First-principles data

Within HSE06, Au on Ga's site in β-Ga2O3 (C2/m) (charge -1, spin 1/2, on the Ga site with 6 O at a mean 2.00 Å, about C1 symmetry, nucleus: Au with 5 O at 2.09 to 2.42 Å, part of the defect and with the most spin) (remark: transition-metal guests' couplings missed their lab check; the orbital term is left out, and may be large) is found to have a ¹⁹⁷Au principal hyperfine coupling constant of smallest magnitude of -160 MHz, a principal component of the ¹⁹⁷Au HFC tensor with the middle absolute value of -170 MHz, a largest-magnitude principal value of the ¹⁹⁷Au hyperfine tensor of -245 MHz and a core-polarization contribution to the isotropic ¹⁹⁷Au hyperfine coupling of -105 MHz.